Computed values

Crystal & Symmetry & Case & Method & Remark & Result & measured \\
\hline
Ca2SnO4 & Pbam & (101) surface & r2SCAN+rVV10 & - & surface energy 1.4 J/m² & - \\
cubic NaAg3HfTe4 & P-43m & - & Boltzmann equation in r2SCAN & - & share of the lattice thermal conductivity that is tunnelling between modes at 300 K by the Boltzmann equation in r2SCAN 11.68 %; ratio of the best direction's lattice thermal conductivity to the worst's at 300 K by the Boltzmann equation in r2SCAN 1.00; lattice thermal conductivity in its worst direction at 300 K by the Boltzmann equation in r2SCAN 0.81 W/(m K); mean width of the phonons, as a share of their frequency, at 300 K by the Boltzmann equation in r2SCAN 5.22 %; mean lattice thermal conductivity in r2SCAN at 300 K 0.814 W/(m K) & - \\
hexagonal MnSb & - & - & G₀W₀@PBEsol & - & lifetime of electrons at 2 eV by G0W0 from PBEsol 2.3 fs; inelastic mean free path of electrons at 2 eV by G0W0 from PBEsol 1.1 nm; inelastic mean free path of electrons at 5 eV by G0W0 from PBEsol 1.1 nm; lifetime of holes at 2 eV by G0W0 from PBEsol 4.9 fs; inelastic mean free path of holes at 2 eV by G0W0 from PBEsol 1.3 nm; ratio of majority to minority electrons' paths at 2 eV by G0W0 from PBEsol 7.3 & - \\
hexagonal Zr6OsSb2 & P-62m & - & DFT (r2SCAN) & - & energy of formation -0.7 eV per atom & - \\
LaThTe6 & Amm2 & - & DFT (r2SCAN) & - & spin polarisation of the current, negative for the minority spin 0.00 %; lowest plasma frequency of any direction 0.17 eV; highest plasma frequency of any direction 6.71 eV; resistivity times mean free path 22.0 10⁻¹⁶ Ω m²; resistivity times mean free path, along the best axis 14.6 10⁻¹⁶ Ω m²; root-mean-square Fermi velocity 13.34 10⁵ m/s & - \\
stannite Cu2ZnGeSe4 & I-42m & - & Boltzmann equation in r2SCAN & - & share of the lattice thermal conductivity that is tunnelling between modes at 300 K by the Boltzmann equation in r2SCAN 2.00 %; mean width of the phonons, as a share of their frequency, at 300 K by the Boltzmann equation in r2SCAN 2.30 % & - \\
tetragonal Sr3Ru2O7 & - & - & DFT (r2SCAN) & - & contrast of the reflectance between polarisations at 633 nm 0 points; mean ε2 of the transitions between bands from 800 to 2500 nm 5.8; mean absorption of a small sphere in water from 700 to 1350 nm 24.7 μm² per μm³; mean absorption of a small sphere in water from 400 to 700 nm 3.6 μm² per μm³ & - \\
hexagonal Zr9Mo4B & P6_3/mmc & - & r2SCAN, intrinsic part, bands filled at 300 K & - & spin Hall conductivity in r2SCAN with the spin along its own flow 121 ħ/e S/cm; spin Hall conductivity in r2SCAN -177 ħ/e S/cm & - \\
tetragonal La2PdAl4Ge2 & I4/mmm & - & DFT (r2SCAN) & - & resistivity at 300 K 45 μΩ cm & - \\
MnNiP & Pnma & - & DFT (r2SCAN) & - & width of the hyperbolic range of photon energy 0.00 eV; chroma C* 4; lightness L* 75; redness a* -2; yellowness b* 3; least plasma energy over polarisations 2.35 eV & - \\
monoclinic BiScO3 & - & - & AMSET without the carriers' screening of phonons (r2SCAN's bands fitted to HSE06's, with spin-orbit coupling) & - & mobility of electrons at 300 K by AMSET 31 cm²/(V s); peak power factor with electrons at 300 K by AMSET 1.2 μW/(cm K²); Seebeck coefficient with 10¹⁹ electrons per cm³ at 300 K by AMSET -181 μV/K; peak figure of merit with electrons at 300 K for an assumed lattice 0.04; mobility of electrons at 300 K by AMSET along the second-best axis 27 cm²/(V s); rate at which polar phonons scatter electrons in the pure crystal at 300 K 92.4 per ps & - \\
NbO2 & P21/c & - & r2SCAN+rVV10 & - & shear modulus 87 GPa; Young's modulus 233 GPa & NbO2 (tetragonal, I41/a): shear modulus 97.19 GPa (296 K, Hill average from single-crystal constants, ultrasonic pulse) \\
orthorhombic La3AlSi2 & Cmcm & - & r2SCAN+rVV10 & - & volume 27 Å³ per atom & - \\
tetragonal CaCu2Si2 & I4/mmm & - & DFT (PBEsol) & - & energy of formation -0.5 eV per atom & - \\
alpha-CaF2 & - & - & r2SCAN0 & - & computed least direct gap 10.94 eV; density 3.26 g/cm³; energy above competing phases -1488 meV/atom & smallest direct gap 11.7 eV (fluorite, single crystal, Γ15-Γ1 interband transition, above exciton peak, reflection spectra), density 3.18 g/cm³ (natural) \\
rock-salt ScS & - & (100) slab & DFT (r2SCAN) & - & work function 2.7 eV & - \\
orthorhombic TiO(SO4) & Pnma & - & HSEsol & - & computed least direct gap 3.78 eV; density 2.83 g/cm³; energy above competing phases -38 meV/atom & TiO(SO4) (phase not stated): density 2.96 g/cm³ \\
Li2TiF6 & P42/mnm & - & r2SCAN0 & - & electronic permittivity 2.23; lowest optical vibration at Γ 73 cm⁻¹; highest vibration at Γ, with the longitudinal shift 746 cm⁻¹ & - \\
CsPt2P2 & I4/mmm & - & DFT (r2SCAN) & - & volume 25 Å³ per atom & - \\
tetragonal AgCuZnGeTe4 & I-4 & - & hybrid DFT (HSE06) & - & computed least direct gap 1.01 eV; computed band gap with spin-orbit coupling 0.78 eV; density 5.85 g/cm³; energy above competing phases -3 meV/atom & - \\
In2V2O7 & C2/m & - & Boltzmann equation in r2SCAN+U & without scattering by spins & ratio of the best direction's lattice thermal conductivity to the worst's at 300 K by the Boltzmann equation in r2SCAN+U 1.08; lattice thermal conductivity in its worst direction at 300 K by the Boltzmann equation in r2SCAN+U 4.35 W/(m K); mean lattice thermal conductivity at 300 K by the Boltzmann equation in r2SCAN+U 4.47 W/(m K); mean lattice thermal conductivity in r2SCAN+U at 300 K in grains of 50 nm 2.9 W/(m K) & - \\
tetragonal CuZn2AlTe4 & I-4 & - & DFT (r2SCAN) & - & density 5.43 g/cm³; energy above competing phases 1 meV/atom; cohesive energy 2.93 eV/atom & - \\
orthorhombic Cs3OsO4 & Pnma & - & DFT (r2SCAN) & - & density 5.79 g/cm³; energy above competing phases -8 meV/atom; cohesive energy 4.19 eV/atom & - \\
orthorhombic CdP & Pbca & treated as non-magnetic & DFT (r2SCAN) & - & density 5.53 g/cm³; cohesive energy 2.37 eV/atom & - \\